Computed values

With r2SCAN, for its lowest face, we obtain for L21 AlCo2Nb a surface energy of 2.64 J/m² and a work function of 4.45 eV.

With r2SCAN, for its lowest face, we obtain for MgIr6Al5 intermetallic (Immm) a surface energy of 2.26 J/m² and a work function of 4.90 eV.

With r2SCAN, for its lowest face, we obtain for MnP-type PtGe (Pnma) a surface energy of 0.96 J/m² and a work function of 4.80 eV.

Calculations on V2Sb (vanadium antimonide) (I4/mmm) with r2SCAN, for its lowest face yield a surface energy of 0.60 J/m² and a work function of 4.26 eV.

Calculations on Nb2PdSn intermetallic (Immm) with r2SCAN, for its lowest face yield a surface energy of 1.62 J/m² and a work function of 4.30 eV.

With r2SCAN, for its lowest face, we obtain for Zr6N5 (zirconium nitride) (C2/m) a surface energy of 1.56 J/m² and a work function of 2.59 eV.

With r2SCAN+rVV10, for its lowest face, we obtain for GeS4Y5 (I4/m) a surface energy of 0.88 J/m² and a work function of 2.62 eV.

With r2SCAN, for its lowest face, we obtain for ScZrN2 (scandium zirconium nitride) (P4/mmm) a surface energy of 1.50 J/m² and a work function of 2.04 eV.

With r2SCAN, for its lowest face, we obtain for ScZr2N3 (scandium zirconium nitride) (Immm) a surface energy of 1.57 J/m² and a work function of 2.01 eV.

With r2SCAN+U, for its lowest face, we obtain for CaNi4O8 (R-3m) a surface energy of 0.88 J/m².

With r2SCAN, for its lowest face, we obtain for double perovskite Ba2O6UZn a surface energy of 0.83 J/m² and an ionisation energy of the face of 4.65 eV.

With r2SCAN, for its lowest face, we obtain for Ta3Sn intermetallic (Pm-3n) a surface energy of 2.04 J/m² and a work function of 4.01 eV.

When Ti (P63/mmc) is measured, the work function is 4.3 eV (typical literature value). With r2SCAN, for its lowest face, we obtain for alpha-titanium (P6_3/mmc) a surface energy of 2.03 J/m² and a work function of 3.22 eV.

Calculations on Nb3GaC2 (niobium gallium carbide) (P6_3/mmc) with r2SCAN, for its lowest face yield a surface energy of 2.02 J/m² and a work function of 3.93 eV.

Calculations on Sr3Bi2O (strontium bismuth oxide) (Cmcm) with r2SCAN+rVV10, for its lowest face yield a surface energy of 0.60 J/m² and a work function of 3.80 eV.

Calculations on As4CdGeIn2 (I-42m) with r2SCAN+rVV10, for its lowest face yield a surface energy of 0.70 J/m² and an ionisation energy of the face of 5.08 eV.